Task: estimate the HSEsol result for hexagonal Re2MoS4Se2 (space group No. 187).
Answer: magnetization M 0.11 μB per atom